| Compound | Space group | Functional | Result |
|---|---|---|---|
| La3Mg7Ag2 | R-3m | r²SCAN | E_f -0.17 eV per atom |
| Ca3CeTi4O12 | Pm | r²SCAN+U | ρ × λ (worst axis) 52.3 ×10⁻¹⁶ Ω m²; transport spin polarisation 100 % |